First-principles data

Task: estimate the HSE06 result for the (112̄0) Ba₂PtNi surface (R3m, no. 160) (4.3 Å film) (remark: doubtful: it includes the strain energy of another functional's geometry).
Answer: surface energy σ 0.52 J/m²

Q: What does PBEsol give for the (110) Hf₃Zr₂CN₄ surface (I4mm, no. 107) (4.5 Å film)?
A: The surface energy σ is 1.78 J/m².